Calculated properties

r²SCAN+rVV10 gives trigonal titanium manganese telluride TiMnTe4 (P-3m1, no. 164) (at 1.5 GPa) a V/N of 26 Å3/atom.

r2SCAN predicts that monoclinic MgBe3H4F4 (C2, no. 5) has an average distance d_avg from Be to the 4 nearest atoms of 1.497 Å and an average distance d_avg from Mg to the 4 nearest atoms of 1.837 Å.

LDA predicts that ScTlTe3 (Cmc21) has a density of electronic states g(E) within roughly 0.2 eV on either side of the Fermi level of 0.145 states/eV per atom.

r2SCAN gives monoclinic RbSbO2 (C2/c, no. 15) a density of 4.719 g/cm^3, an average nearest-neighbour interatomic distance of 2.188 Å, a lattice constant a of 7.999 Å, a cell length b of 9.013 Å, a c of 5.586 Å and an angle between the a and c axes of the conventional cell of 123.3 deg.